Compound & Space group & experiment & Method & Formation energy [eV per atom] \\
\hline
monoclinic LiLa(CN$_{2}$)$_{2}$ & P2$_{1}$/m, no. 11 & - & r2SCAN+rVV10 & -0.9 \\
monoclinic PbCuAsO$_{4}$ & P2/c, no. 13 & - & HSE06+D3 & -1.1 \\
NiWO4 & P2/c & formation enthalpy -1128.8 kJ/mol (monoclinic, 298 K) & r2SCAN+U & -1.9 \\
rhombohedral LaAg$_{3}$S$_{3}$ & R-3, no. 148 & - & HSE06 & -1.0 \\